DFT results

compound	space group	system	method	remark	(2+/+) CTL above the VBM [eV]	(2+/+) CTL below the CBM [eV]	(+/0) CTL above the VBM [eV]	(+/0) CTL below the CBM [eV]
GaInZnO4	R3m	Ta_Ga	hybrid DFT (HSE06)	further charges may be stable	2.92	0.11	3.00	0.03
Ag2La2O2TeSe	P4mm	Vac_O	DD-RSH-CAM	further charges may be stable	0.94	1.42	1.89	0.48